compound, symmetry, case, method, remark, ΔE_f [eV]
monoclinic ordered Ga₀.₅Al₀.₅P₀.₇₅As₀.₂₅, "Pm, #6", "neutral point defect Gaᵢ, relative to the pure elements, supercell of 32 atoms", TM, doubtful: it includes the strain energy of another functional's geometry, 2.93